Calculated properties

amorphous 38.9B2O3–31.9SiO2–29.2CaO (mol%) was studied in r2SCAN+rVV10 (remark: a learned potential made the glass), where its mass density ρ_m equals 2.369 g/cm3, its elastic modulus (E) equals 54.5 GPa, its mean number of nearest neighbours around a cation equals 4.05, its average bond length equals 1.784 angstrom and its formation energy per atom equals -2.82 eV atom⁻¹.

amorphous 70.9Al2O3–10.9La2O3–18.2SrO (mol%) was studied in DFT-r2SCAN (remark: a learned potential made the glass), where its low-frequency dielectric constant equals 11.0.

Within DFT-r2SCAN, amorphous Si59B23La18 oxynitride with 49% N (remark: a learned potential made the glass) is found to have a low-frequency dielectric constant of 9.69.

amorphous Si70B30 oxynitride with 25% N was studied in r2SCAN with HSE06's shift (remark: a learned potential made the glass), where its calculated optical band gap E_g from the Tauc plot equals 5.64 eV and its index of refraction at 633 nm equals 1.589.

amorphous Si0.86Al0.14O0.261N1.113 was studied in DFT-r2SCAN (remark: a learned potential made the glass), where its low-frequency dielectric constant equals 8.16.

Within DFT-r2SCAN, amorphous Sn67Zn23W10 oxide (remark: a learned potential made the glass) is found to have a low-frequency dielectric constant of 15.2.

Within r2SCAN+rVV10, amorphous 27.3Ga2O3–24.2In2O3–33.3ZnO–15.2HfO2 (mol%) (remark: a learned potential made the glass) is found to have a mass density ρ_m of 6.369 g/cm3, an elastic modulus (E) of 112 GPa, a mean number of nearest neighbours around a cation of 4.99, an average bond length of 2.032 angstrom and a formation energy per atom of -2.05 eV atom⁻¹.

Within DFT-r2SCAN, amorphous Ni76Si12W12 (remark: a learned potential made the glass) is found to have a mass density ρ_m of 10.28 g/cm3, an average coordination number of 12.2, an average bond length of 2.505 angstrom and a formation energy per atom of -0.0802 eV atom⁻¹.

amorphous 53.8Ta2O5–46.2SiO2 (mol%) was studied in DFT-r2SCAN (remark: a learned potential made the glass), where its low-frequency dielectric constant equals 13.2.

Within r2SCAN with HSE06's shift, amorphous Ge26As20Sb16Te38 (remark: a learned potential made the glass) is found to have an index of refraction at 1550 nm of 4.968.

Within r2SCAN with HSE06's shift, amorphous H40C26Si20N14 (2.172 g/cc) (remark: a learned potential made the glass; this method failed a lab check: refractive index) is found to have an index of refraction at 633 nm of 2.061.

Within r2SCAN+rVV10, amorphous 77Nb2O5–23Al2O3 (mol%) (remark: a learned potential made the glass) is found to have a mass density ρ_m of 4.061 g/cm3, an elastic modulus (E) of 75.6 GPa, a mean number of nearest neighbours around a cation of 5.26, an average bond length of 1.919 angstrom and a formation energy per atom of -2.90 eV atom⁻¹.

amorphous 43.1HfO2–19.8Al2O3–37.1SiO2 (mol%) was studied in r2SCAN+rVV10 (remark: a learned potential made the glass), where its mass density ρ_m equals 5.183 g/cm3, its elastic modulus (E) equals 109 GPa, its mean number of nearest neighbours around a cation equals 4.91, its average bond length equals 1.893 angstrom and its formation energy per atom equals -3.29 eV atom⁻¹.

amorphous 93ZrO2–7La2O3 (mol%) was studied in r2SCAN with HSE06's shift (remark: a learned potential made the glass), where its calculated optical band gap E_g from the Tauc plot equals 5.12 eV and its index of refraction at 633 nm equals 2.170.

Within DFT-r2SCAN, amorphous Sb5S84Se11 (remark: a learned potential made the glass) is found to have a low-frequency dielectric constant of 6.09.

amorphous Ge16Te52Se32 was studied in r2SCAN+rVV10 (remark: a learned potential made the glass), where its mass density ρ_m equals 5.068 g/cm3, its elastic modulus (E) equals 17.5 GPa, its average coordination number equals 2.43, its average bond length equals 2.590 angstrom and its formation energy per atom equals -0.0110 eV atom⁻¹.

Within DFT-r2SCAN, amorphous 71.7SiO2–12.1Al2O3–12.7BaO–3.5Y2O3 (mol%) (remark: a learned potential made the glass) is found to have a low-frequency dielectric constant of 6.39.

amorphous Fe66B28Ga6 was studied in DFT-r2SCAN (remark: a learned potential made the glass), where its mass density ρ_m equals 7.214 g/cm3, its average coordination number equals 11.9, its average bond length equals 2.430 angstrom and its formation energy per atom equals -0.0218 eV atom⁻¹.

amorphous Ga30Ge10Te60 was studied in r2SCAN+rVV10 (remark: a learned potential made the glass), where its mass density ρ_m equals 5.327 g/cm3, its elastic modulus (E) equals 27.0 GPa, its average coordination number equals 3.12, its average bond length equals 2.681 angstrom and its formation energy per atom equals -0.207 eV atom⁻¹.

Within r2SCAN+rVV10, amorphous 66GeO2–21.6SiO2–9.3TiO2–3.1Bi2O3 (mol%) (remark: a learned potential made the glass) is found to have a mass density ρ_m of 3.593 g/cm3, an elastic modulus (E) of 44.5 GPa, a mean number of nearest neighbours around a cation of 4.07, an average bond length of 1.753 angstrom and a formation energy per atom of -2.10 eV atom⁻¹.

amorphous 79Ta2O5–21La2O3 (mol%) was studied in DFT-r2SCAN (remark: a learned potential made the glass), where its low-frequency dielectric constant equals 19.2.

Within r2SCAN+rVV10, amorphous 57.5In2O3–42.5SnO2 (mol%) (remark: a learned potential made the glass) is found to have a mass density ρ_m of 6.831 g/cm3, an elastic modulus (E) of 112 GPa, a mean number of nearest neighbours around a cation of 5.78, an average bond length of 2.138 angstrom and a formation energy per atom of -1.78 eV atom⁻¹.

amorphous 58.8HfO2–17.6Al2O3–23.5BaO (mol%) was studied in r2SCAN+rVV10 (remark: a learned potential made the glass), where its mass density ρ_m equals 6.868 g/cm3, its elastic modulus (E) equals 103 GPa, its mean number of nearest neighbours around a cation equals 6.00, its average bond length equals 2.225 angstrom and its formation energy per atom equals -3.51 eV atom⁻¹.

amorphous 28ZnO–14HfO2–58TeO2 (mol%) was studied in DFT-r2SCAN (remark: a learned potential made the glass), where its low-frequency dielectric constant equals 16.2.